When an O atom (bonded to 3 In and 1 Zn; 2.96 Å from the defect) at an O vacancy holding one H (charge +1; as H on metal; the missing O was bonded to 1 In, 1 Ga and 1 Zn; nearest metals Ga at 1.8 Å, Zn at 1.9 Å, In at 2.2 Å, Zn at 3.2 Å and Ga at 3.2 Å) in a-InGaZnO4 (cooling rate 270 K/ps) is calculated with HSE06 on r2SCAN geometries (remark: such values missed their lab check; a learned potential made the glass), the quadrupole coupling C_Q of ¹⁷O is 1.88 MHz.